MoI adsorbed on Mo(110) precovered with 8.0 O per nm², 1.12 nm² cell | rev-vdW-DF2 (remark: this method missed its lab check on clean surfaces; the layer rearranges into a higher form than its reference, and a lower one may exist; an adsorbed state may be short-lived) | adsorption energy relative to that on the clean surface (positive = destabilized): 0.92 eV
RuCp2 adsorbed on Ru(0001) precovered with 1.9 (Cp) per nm², surface cell area 1.59 nm² | RPBE//rev-vdW-DF2 (remark: the same calculation in rev-vdW-DF2 missed its lab check on clean surfaces; it binds differently on the clean surface) | adsorption energy relative to that on the clean surface (positive = destabilized): -0.15 eV